First-principles data

We ran r2SCAN with HSE06's shift on non-crystalline Ge35S39Sb26 (remark: a learned potential made the glass) and found that its index of refraction at 1550 nm is 3.932.